First-principles data

Within PBE+D3(BJ), a free-standing 2D crystal of rhombohedral BiSbSe₃ in R3m (layer count 2) (remark: doubtful) is found to have a conduction band minimum below the vacuum level of 5.0 eV.
a trigonal MgZn₃O₄(112̄0) slab in P3m1 (4.8 Å thick layer) was studied in HSE06@PBE, where its conduction band minimum below the vacuum level equals 3.5 eV.
an orthorhombic hafnium germanate(100) slab in Cmmm (6.5 Å thick layer) was studied in optB88-vdW, where its conduction band minimum below the vacuum level equals 6.5 eV.
Within HSE, the (010) surface of PdSeS in Pca21 (11.4 Å film) (remark: doubtful: the step to a band edge, which was taken from another method's bands, may not hold here) is found to have a conduction band minimum below the vacuum level of 5.2 eV.
a cubic sodium thioantimonate(001) slab (17.8 Å thick layer) was studied in r²SCAN, where its conduction band minimum below the vacuum level equals 4.0 eV.
Within PBE0@PBE, the (010) surface of InGa4AlN6 in Cm (14.7 Å film) is found to have a conduction band minimum below the vacuum level of 3.6 eV.
a monoclinic BaNCSCl(010) slab in P2₁/m (9.1 Å thick layer) was studied in GGA-PBE, where its conduction band minimum below the vacuum level equals 1.7 eV.
Within PBE+D3(BJ), a tetragonal Ga₂AlAs₂Sb(100) slab in I4̄m2 (8.4 Å thick layer) is found to have a conduction band minimum below the vacuum level of 4.0 eV.